crystal; space group; case; theory; remark; result
Zr; No. 194; Ca substituting for Zr at the I2 intrinsic stacking fault on (0001); PBEsol on r²SCAN geometries; "not checked against measurements; the reference site may not be converged"; "segregation energy at the site closest to the fault plane (negative = bound) 0.073 eV; segregation energy at the lowest-energy site near the fault (negative = bound) 0.010 eV"
single Cu-for-Si substitution 0.4 Å under the terminating Sc plane of ScSi(010); -; axes c < a < b; rev-vdW-DF2; "this method missed its lab check on pure metals; reference state: run without spin, though it may be magnetic"; segregation energy relative to the equivalent site 5.4 Å below the surface (negative if this site is favored) -0.22 eV